Simulation summary

formula & system & method & remark & result \\
\hline
C2H4NO2⁻ binding to [Mo(H2O)6]³⁺ in water to give [Mo(C2H4NO2)(H2O)4]²⁺ with release of 2 H2O & ligand, in any protonation state: glycinate & PBE0-D3(BJ)/SMD//B3LYP-D4 with no outer waters & the same calculation in ωB97M-V/SMD missed its lab check; the method's mean absolute error on like measurements is 10.0 log units & log10 of the complex formation constant at 25 °C 22.7 \\
BF3 + clean bixbyite In2O3(111) system & 0.56 intact molecules per nm² & r2SCAN+rVV10 & - & Bader charge on the adsorbate (net, positive for electron loss) -0.05 e; vacuum level shift upon adsorption 0.60 eV \\